Computed values

formula	space group	method	avg. 1NN shell distance (K site) [Å]
BiK6SbO8	P2, #3	GGA-PBEsol	2.750